Simulation summary

Compound  Case  Method  Remark  Relative energy ΔE referenced to 0.75 perovskite BaTiO₃ and 0.25 perovskite BiScO₃ [meV per formula unit]
8-formula-unit BaTiO₃ perovskite supercell with 2 Bi substituted for Ba and 2 Sc for Ti  one special quasirandom structure, stress-free  r2SCAN+rVV10  not checked against measurements  30.5